Computed values

Crystal & Symmetry & Case & experimental value & Theory & Calculated band gap [eV] \\
\hline
monoclinic C6H4Br2S & P21/c, monoclinic & at 0.5 GPa & - & rVV10 & 2.44 \\
Kr & Im-3m & at 1 GPa & Kr (solid, Fm-3m) at ambient pressure: band gap = 11.7 eV (from Wannier series limit, n=2 and 3 lines, optical exciton series) & r²SCAN+D3(BJ) & 8.13 \\
monoclinic CuF3 & C2/m, monoclinic & - & - & HSE06+D3(BJ) & 3.24 \\
tetragonal CaMgGe2P4 & I-4, tetragonal & at the lattice parameters of CaMgSi2P4 & - & DD-RSH-CAM & 1.41 \\
tetragonal MgCo2Pb & P4/mmm, tetragonal & at the lattice parameters of MgCo2Sn & - & PBEsol+SOC & 0.00 \\
cubic CrRu3 & Pm-3m, cubic & under uniaxial strain of +1.6% in the [001] direction & - & HSE & 0.00 \\
Mg3Y2O6 & R3m & - & - & GW (G0W0 from HSE06) & 4.36 \\
triclinic Ca2LaRuO6 & P-1, triclinic & - & - & M05-2X & 5.86 \\
hexagonal UFe3B2 & P6/mmm, hexagonal & +1.5% (0001) biaxial strain & - & M06-SX & 0.00 \\
RhSbS & Pmn21 & - & - & revTPSS & 0.00 \\
trigonal AlSiO3 & P-31m, trigonal & - & - & GW (G0W0 from r²SCAN) & 8.09 \\
trigonal YGeTaO6 & P312, trigonal & -3% (0001) biaxial strain & - & r²SCAN & 4.41 \\